[r2SCAN] Li2CeSnS4 (P2/m): ⟨V_Bader⟩(Li) = 4.0 Å3, ⟨V_Bader⟩(Ce) = 19.2 Å3, ⟨V_Bader⟩(Sn) = 18.9 Å3, ⟨V_Bader⟩(S) = 30.7 Å3